Computed values

Calculations on Au2SrB2 (Fddd, No. 70) (keeping the SrIr2B2 lattice) with r²SCAN yield an electronic density of states near the Fermi level (within about 0.2 eV) of 0.330 states/eV per atom. With GGA-PBEsol, we obtain for Hf5Se4 (I4/m, No. 87) (remark: doubtful) an electronic density of states near the Fermi level (within about 0.2 eV) of 0.424 states/eV per atom. Calculations on Pt2HfSe5Te (P3m1, No. 156) ((0001) in-plane biaxial strain of -1.5%) with MS-B86bl yield an electronic density of states near the Fermi level (within about 0.2 eV) of 0.120 states/eV per atom. Calculations on Ni2Ce3B2N3 (I4/mmm, No. 139) ((001) in-plane biaxial strain of +1%) with HISS yield an electronic density of states near the Fermi level (within about 0.2 eV) of 0.481 states/eV per atom. Calculations on Y2Cu2Ga (Cmmm) with BLYP yield an electronic density of states near the Fermi level (within about 0.2 eV) of 0.710 states/eV per atom. Calculations on Al4Sb3Se (Cmmm) with WC yield an electronic density of states near the Fermi level (within about 0.2 eV) of 0.413 states/eV per atom. With HSE, we obtain for antiperovskite InSc3N (Pm-3m, No. 221) (at p = 4.5 GPa) an electronic density of states near the Fermi level (within about 0.2 eV) of 0.362 states/eV per atom. With r²SCAN-L, we obtain for Ge3SSe3Te2 (P3m1, No. 156) an electronic density of states near the Fermi level (within about 0.2 eV) of 0.447 states/eV per atom. Calculations on MoSe2 (P21/m, No. 11) ((001) in-plane biaxial strain of -2.4%) with r²SCAN+D3(BJ) (remark: doubtful: the average over energy may be far from the value at the Fermi level itself, and can even change the other way) yield an electronic density of states near the Fermi level (within about 0.2 eV) of 0.187 states/eV per atom. With SOGGA, we obtain for SnAgNi2 (Amm2, No. 38) an electronic density of states near the Fermi level (within about 0.2 eV) of 0.672 states/eV per atom. Calculations on IrTi5 (P4/mmm, No. 123) with vdW-DF yield an electronic density of states near the Fermi level (within about 0.2 eV) of 1.259 states/eV per atom. With r²SCAN, we obtain for FeLuGe2 (Cmcm, No. 63) ((001) in-plane biaxial strain of -1.5%) an electronic density of states near the Fermi level (within about 0.2 eV) of 0.747 states/eV per atom, a ΔE vs. the undeformed cell of 1.761 meV/atom and an average in-plane stress (tensile positive) of -1.303 GPa. With HSE, we obtain for Pt3MoSi2 (P4/mmm, No. 123) an electronic density of states near the Fermi level (within about 0.2 eV) of 0.473 states/eV per atom. Calculations on Mg4AuCu2Ga (R-3m) with r²SCAN+SOC yield an electronic density of states near the Fermi level (within about 0.2 eV) of 0.260 states/eV per atom. Calculations on Ag2W2NbTa3 (Pmm2, No. 25) (at p = 3 GPa) with DFT-LDA yield an electronic density of states near the Fermi level (within about 0.2 eV) of 0.833 states/eV per atom. With r²SCAN+rVV10, we obtain for GaPd6Ca2 (C2/m, No. 12) (ε_[100] = -2%, uniaxial) an electronic density of states near the Fermi level (within about 0.2 eV) of 0.338 states/eV per atom.